orthorhombic Ti3SiO (Cmcm, orthorhombic) / r2SCAN / product of λ and the phonons' mean square energy in r2SCAN 328 meV² / logarithmic mean energy of the phonons that couple in r2SCAN 29.5 meV
Ca2Er3Te6 (C2/m) / r2SCAN / product of λ and the phonons' mean square energy in r2SCAN 32 meV² / logarithmic mean energy of the phonons that couple in r2SCAN 11.2 meV
trigonal Hf2ZrC3 (P-3m1, trigonal) / r2SCAN / product of λ and the phonons' mean square energy in r2SCAN 474 meV² / logarithmic mean energy of the phonons that couple in r2SCAN 39.4 meV
orthorhombic TiAlGe (Cmcm, orthorhombic) / r2SCAN / product of λ and the phonons' mean square energy in r2SCAN 225 meV² / logarithmic mean energy of the phonons that couple 23.4 meV
cubic ZrRu3C (Pm-3m, cubic) / r2SCAN / product of λ and the phonons' mean square energy in r2SCAN 136 meV² / logarithmic mean energy of the phonons that couple in r2SCAN 22.9 meV
orthorhombic Cu3SeBr2 (Imm2, orthorhombic) / r2SCAN / product of λ and the phonons' mean square energy in r2SCAN 38 meV² / logarithmic mean energy of the phonons that couple 8.1 meV
NaCl-type hafnium(IV) carbide / r2SCAN / product of λ and the phonons' mean square energy in r2SCAN 507 meV² / logarithmic mean energy of the phonons that couple in r2SCAN 38.5 meV